CuHfSnS₃ (Pmma, No. 51) by r²SCAN+rVV10 => mean Bader charge (Cu) 0.42 e, mean Bader charge (Hf) 2.14 e, mean Bader charge (Sn) 0.73 e, mean Bader charge (S) -1.10 e